anatase TiO2 (space group I41/amd), -1.6% biaxial strain in the (001) plane | DFT (LDA) | computed minimum direct band gap: 2.510 eV [expt.: unstrained TiO2 (anatase, I41/amd): smallest direct gap = 3.5 eV]
Cs2LiInCl6 (space group P-3m1) | LDA (VWN) | computed minimum direct band gap: 3.367 eV